| Compound | System | Method | Remark | Result |
|---|---|---|---|---|
| Si–O bond-breaking reaction of the SiO₂ model cluster SiF₃-OSiH₃ with HO₂⁻ (O–O bond retained) in water | microsolvated by 3 extra waters, 1 mol/L etchant, associative route | ωB97M-V/C-PCM//B3LYP-D4 | this method missed its lab check | ΔG(separated reactants → reactant complex) at 25 °C 27.5 kJ mol⁻¹; free-energy difference at 25 °C (first intermediate, an adduct, minus separated reactants) -62.3 kJ mol⁻¹; free energy of the second transition state (formation of the Si–O bond) relative to the isolated reactants at 25 °C -43.2 kJ mol⁻¹; relative free energy at 25 °C of the adduct formed as the second intermediate, with the sum of the isolated reactants set to zero -51.9 kJ mol⁻¹; G(TS3, 3 H transfers) − ΣG(isolated reactants) at 25 °C -18.5 kJ mol⁻¹; G(INT3, adduct) − G(separated reactants) at 25 °C -56.4 kJ mol⁻¹ |
| O–O-preserving pathway for Hf–N cleavage by H₂O₂(aq) in a Hf(OH)₃-NH₂ cluster representing the oxidized surface of hafnium nitride | plus 3 explicit H2O, etchant conc. 1 M, route beginning with attachment of the incoming group to the metal | LC-ωPBE-D3(BJ)/SMD//B3LYP-D4 | this method missed its lab check; includes the metal's uptake of water; the metal may hold too few waters | ΔG(separated reactants → reactant complex) at 25 °C -132.3 kJ mol⁻¹; ΔG‡(TS1) vs. separated reactants (Hf–O formation, 25 °C) -94.9 kJ mol⁻¹; ΔG of the first intermediate (bond unbroken, new non-aqua ligand on the metal) vs. separated reactants at 25 °C -115.9 kJ mol⁻¹; free energy of the second transition state (2 hydrogen transfers) with respect to the isolated reactants at 25 °C -95.4 kJ mol⁻¹; G(INT2) − G(separated reactants) at 25 °C (bond intact, new non-aqua ligand on the metal) -130.3 kJ mol⁻¹; ΔG(separated reactants → TS3, 25 °C) for Hf–O formation coupled with 2 H transfers -116.8 kJ mol⁻¹ |
| the aqueous cleavage of the Mo-O bond of MoO2(OH)-OMoO2OH (a cluster model of MoO3) by NH2OH (by its O) | 3 further explicit waters, etchant at 1 mol/L, a path on which the metal first binds the new group | PBE0-D3(BJ)/SMD//B3LYP-D4 | this method missed its lab check; includes the metal's uptake of water; the metal may hold too few waters; forms with a further bridge, which can be much lower, were left out | ΔG(separated reactants → reactant complex) at 25 °C -51.1 kJ mol⁻¹; Gibbs energy of activation for TS1 measured from the separated reactants (Mo-O formation and H transfer, 25 °C) -17.4 kJ mol⁻¹; ΔG of the intermediate vs. separated reactants (bond intact, new ligand other than H2O on the metal, 25 °C) -24.0 kJ mol⁻¹; Gibbs energy ΔG of the post-reactive complex relative to the reactants at infinite separation (25 °C) -6.0 kJ mol⁻¹ |
| Si–N bond-breaking reaction between NH₃ and Si(NH₂)₂F-NHSiH₃ (silicon nitride in the cluster approximation) under aqueous conditions | microsolvated by 3 extra waters, 1 mol/L etchant, associative route | DLPNO-CCSD(T)/CBS//B3LYP-D4 plus ωB97M-V/SMD solvation | this method missed its lab check | ΔG(separated reactants → reactant complex) at 25 °C 32.9 kJ mol⁻¹; free-energy difference at 25 °C (first intermediate, an adduct, minus separated reactants) 33.4 kJ mol⁻¹; relative free energy of the second transition structure (H transfer) at 25 °C, with the sum of the isolated reactants set to zero 34.2 kJ mol⁻¹; relative free energy at 25 °C of the adduct formed as the second intermediate, with the sum of the isolated reactants set to zero -13.2 kJ mol⁻¹; free energy of the Si–N bond-forming transition state TS3 relative to the isolated reactants at 25 °C 53.8 kJ mol⁻¹; G(INT3, adduct) − G(separated reactants) at 25 °C 38.1 kJ mol⁻¹ |
| silicon-germanium bond oxidation by an aqueous etchant of H₂O₂ plus HF in the SiH₂(GeH₃)-GeH₃ cluster used to model SiGe | one-step oxidation mechanism, with 3 additional explicit waters, etchant as a preformed complex at 1 M | ωB97M-V/SMD//B3LYP-D4 | this method missed its lab check | ΔG(separated reactants → reactant complex) at 25 °C 27.0 kJ mol⁻¹; Gibbs energy of the transition state relative to the separated reactants (Si-O forms, Ge-O forms, Si-Ge breaks, O-O breaks and 4 H transfers, 25 °C) 133.3 kJ/mol; Gibbs energy ΔG of the post-reactive complex relative to the reactants at infinite separation (25 °C) -403.1 kJ mol⁻¹ |
| aqueous-phase Si-N cleavage by HF + HCl in Si(NH₂)₂(OH)-NHSiH₃ (SiN cluster model) | 1 M pre-complexed etchant, +3 explicit H2O, associative route | r2SCAN-D4/SMD//B3LYP-D4 | this method missed its lab check | ΔG(separated reactants → reactant complex) at 25 °C -28.6 kJ mol⁻¹; ΔG‡(TS1) vs. separated reactants (Si–F formation, 25 °C) -14.7 kJ mol⁻¹; free-energy difference at 25 °C (first intermediate, an adduct, minus separated reactants) -104.7 kJ mol⁻¹; relative free energy at 25 °C of the adduct formed as the second intermediate, with the sum of the isolated reactants set to zero -92.5 kJ mol⁻¹; G(INT3, adduct) − G(separated reactants) at 25 °C -78.4 kJ mol⁻¹; Gibbs energy ΔG of the 2-fold H-transfer transition state TS4 referenced to the separate reactants at 25 °C -74.5 kJ mol⁻¹ |
| B–N hydrolysis (cluster: B(OH)₂-NHSiH₃, model for: SiBN, reagent and solvent: water) | associative route in pure H₂O, 3 explicit waters in addition to the reactants | ωB97M-V/SMD//B3LYP-D4 | this method missed its lab check | ΔG(separated reactants → reactant complex) at 25 °C 14.5 kJ mol⁻¹; free-energy difference at 25 °C (first intermediate, an adduct, minus separated reactants) 66.3 kJ mol⁻¹; free energy of the second transition state (3 hydrogen transfers) with respect to the isolated reactants at 25 °C 85.6 kJ mol⁻¹; relative free energy at 25 °C of the adduct formed as the second intermediate, with the sum of the isolated reactants set to zero 21.6 kJ mol⁻¹; Gibbs energy ΔG of the B–N bond-breaking transition state TS3 at 25 °C referenced to infinitely separated reactants 29.1 kJ mol⁻¹; Gibbs energy ΔG of the post-reactive complex relative to the reactants at infinite separation (25 °C) -3.2 kJ mol⁻¹ |
| the aqueous cleavage of the Si-O bond of SiF3-OSO2OH (a cluster model of SiO2 in sulfuric acid) by water | 3 further explicit waters, in pure water, associative path | LC-ωPBE-D3(BJ)/SMD//B3LYP-D4 | this method missed its lab check | ΔG(separated reactants → reactant complex) at 25 °C -55.1 kJ mol⁻¹; ΔG‡(TS1) vs. separated reactants (Si–O formation, 25 °C) -43.4 kJ mol⁻¹; free-energy difference at 25 °C (first intermediate, an adduct, minus separated reactants) -62.1 kJ mol⁻¹; relative free energy of the second transition structure (H transfer) at 25 °C, with the sum of the isolated reactants set to zero -49.8 kJ mol⁻¹; relative free energy at 25 °C of the adduct formed as the second intermediate, with the sum of the isolated reactants set to zero -76.7 kJ mol⁻¹; Gibbs energy ΔG of the Si–O bond-breaking transition state TS3 at 25 °C referenced to infinitely separated reactants -57.3 kJ mol⁻¹ |